Simulation summary

| Formula | Space group | System | Functional | Remark | Result |
|---|---|---|---|---|---|
| monoclinic (P21/c) HfO2 with Gd on 3.12% of the cation sites and Nb on 3.12% of the cation sites | - | stress-free, one quasi-random Hf30GdNbO64 cell | r²SCAN | - | one third of the trace of the static dielectric tensor at fixed strain 18.2; smallest principal value of εr^S (static) 14.9; intermediate principal static dielectric constant at constant strain 18.9; largest principal static relative permittivity ε^S 20.8 |
| Al | Fm-3m | H-H pair (interstitial H), 108-site supercell, 4.00 Å apart, sharing no host neighbours, each H beside 4 Al | r²SCAN | - | relaxation volume difference ΔΩ_rel (pair minus sum of isolated defects) 0.0 Å3; largest shift in position of any host atom 0.12 Å; H Bader charge -1.17 e; nearest H–Al separation 1.85 Å |
| CoAl | Pm-3m, #221 | free-standing 3.02 nm thick (111) film, thickness 37 atomic layers, two Al-terminated surfaces, T = 300 K, I ∥ [1-21] | PBEsol | not checked against measurements | ballistic conductance per unit width at E − EF = -0.2 eV 15.8 G₀/nm; ballistic conductance per unit width at E − EF = -0.1 eV 16.3 G₀/nm; ballistic conductance per unit width at E − EF = +0.1 eV 16.4 G₀/nm; ballistic conductance per unit width at E − EF = +0.2 eV 19.9 G₀/nm |
| bare Co(0001) | - | bis(ethylcyclopentadienyl)ruthenium adsorbed on a full inhibitor layer of 3-hexyne (bound by hexyne → C6H9* + ½ H2; 3.4 per nm²), less one molecule per cell,, 1.47 nm² cell, gas at 10 Pa | transition-state theory on optB88-vdW//r2SCAN+rVV10 | not checked against measurements; with estimated vibrations | log10(θ) at adsorption-desorption equilibrium for the intact molecule, 250 °C, reactions ignored -5.6 |
| Σ61 (650)[001] symmetric tilt grain boundary in fcc Ir | - | - | RPBE | the same calculation in r2SCAN missed its lab check | EGB 1.312 J/m² |
| perovskite SrTiO3 with 3 Sr replaced by Ba in a supercell of 4 formula units | - | lowest arrangement found, (001) film at 0% biaxial strain, space group Pm, pseudocubic axes a ≤ b | PBEsol on r2SCAN+rVV10 geometries | not checked against measurements; for one orientation of the dopants | average Born effective charge of Ba along the a axis 2.78 e; mean Born charge of barium in the b direction 2.78 e; mean Z*cc(Ba) 2.78 e; average Born effective charge of Sr along the a axis 2.60 e; mean Born charge of strontium in the b direction 2.60 e; mean Z*cc(Sr) 2.61 e |
| low-density amorphous structure of InGaZnO4 at 5.53 grams per cubic centimetre | - | O atom (bonded to 3 In and 1 Ga at 2.00 to 2.26 Å), no defects, quench #3 | r2SCAN with semicore states | such values missed their lab check; a learned potential made the glass | C_Q (e²qQ/h) of ¹⁷O -2.57 MHz |
| bare (100) face of TiN | - | reaction MoF6 → MoF5* + F* at a full inhibitor layer of pyridine (bound by pyridine → C5H4N* + ½ H2; 4.5 per nm²), 1.78 nm² supercell | rev-vdW-DF2//r2SCAN+rVV10 | not checked against measurements | reaction energy from the separated reactants to the adsorbed products -1.51 eV |
| gas-phase ligand exchange MoH2Cp2 + AlCl3 → MoHCp2Cl + AlHCl2 | - | - | ωB97M-V//ωB97X-D3(BJ) | - | Eckart-barrier tunneling enhancement factor at the highest saddle point at 100 °C 1; Eckart-barrier tunneling enhancement factor at the highest saddle point at 200 °C 1; Eckart-barrier tunneling enhancement factor at the highest saddle point at 300 °C 1; Eckart-barrier tunneling enhancement factor at the highest saddle point at 400 °C 1 |
| amorphous SiO2 film surface with an areal OH density of 4.1/nm² | - | reaction O-H* + HfCpCl3 → O-HfCl3* + CpH (HfCpCl3 = trichloro(cyclopentadienyl)hafnium) at a full inhibitor layer of bis(dimethylamino)dimethylsilane (bound by SiMe2(NMe2)2 + H* → SiC4H12N* + C2H7N; 2.1 per nm²), less one molecule per cell,, A = 1.45 nm², P = 10 Pa | transition-state theory on rev-vdW-DF2//r2SCAN+rVV10 | not checked against measurements; one patch of a glass that a learned potential made; the reference layer relaxed to a lower form; the slab has a lower form; with estimated vibrations | log10 of net reaction events per site per second at 150 °C, disregarding competing reactions -13.8; log10 of net reaction events per site per second at 250 °C, disregarding competing reactions -11.7; log10 of net reaction events per site per second at 350 °C, disregarding competing reactions -10.2 |
| adsorbate-free TiN(100) paired with non-crystalline SiO2 bearing 4.1 OH per square nanometre | - | initial uptake of TiCl4 after the inhibitor acetic acid (100 Pa; a full layer wherever it stays), p_precursor = 10 Pa | transition-state theory on r2SCAN+rVV10 (no better than guessing on published processes) | this method missed its lab check on sticking probabilities; first steps on ideal surfaces, not a film's selectivity; one patch of a glass that a learned potential made; the limits are for a further step that takes 1 s or no time; the slab has a lower form; this approach missed its lab check on selectivity; uptake on TiN(100) is rough | log₁₀ of uptake rate on TiN(100) over SiO2 (lower limit, 150 °C) -3.1; log₁₀ of uptake rate on TiN(100) over SiO2 (lower limit, 250 °C) -5.1; upper bound of the log10 uptake-rate ratio of TiN(100) to SiO2 at 150 °C 7.9; upper bound of the log10 uptake-rate ratio of TiN(100) to SiO2 at 250 °C 6.3 |
| gas-phase reaction [Ga(OMe)3]2 → 2 Ga(OMe)3 | - | - | a collision-limit estimate on r2SCAN-D4//PBE0-D3(BJ) | not checked against measurements | log10 k∞ (s⁻¹), upper bound, 200 °C -2.6; log10 k∞ (s⁻¹), upper bound, 300 °C 1.3; log10 k∞ (s⁻¹), upper bound, 400 °C 4.0 |
| chlorinated (0001) face of α-phase Al2O3 with surface densities of 5.1 nm⁻² for terminal Cl and 5.1 nm⁻² for μ-OH | - | etch step *AlCl + *O + HF(g) + HF(g) → *AlCl-F + *O-H + HF(g) (HF splitting its H-F bond over AlCl and O, with a second HF as the proton's relay), 1.37 nm² surface cell | r2SCAN+rVV10 | the saddle covers only a later part of the step | outward dipole moment of the cell at the TS relative to the unreacted surface 0.02 e Å |
| solid LaF3 | P-3c1 | etch reaction LaF3(s) + 3 HCOOH(g) → La(HCOO)3(g) + 3 HF(g) | r2SCAN+rVV10 | - | overall reaction energy, normalised to the number of atoms removed 4.36 eV |
| Cl⁻ + ReO2Cl⁺ ion-pair channel of gas-phase ReO2Cl2 under electron impact | - | - | r2SCAN-D4//ωB97X-D3(BJ) | not checked against measurements | thermochemical threshold Eth(0 K) 9.45 eV |
| amorphous mixed oxide of indium, gallium and zinc in the atomic proportions 4:2:3 | - | O atom (neighbours In at 2.11 Å (which has 5 O), In at 2.14 Å (6 O), In at 2.18 Å (5 O); 2.56 Å from the defect) at an O vacancy (charge +2; the missing O was bonded to 1 In, 2 Ga and 1 Zn; nearest metals In at 2.2 Å, Ga at 2.2 Å, Ga at 2.4 Å, Zn at 3.1 Å and Ga at 3.2 Å) | r²SCAN | such values missed their lab check; a learned potential made the glass; the structure isn't a minimum in HSE06 | C_Q (e²qQ/h) of ¹⁷O 4.78 MHz; electric field gradient asymmetry parameter 0.49 |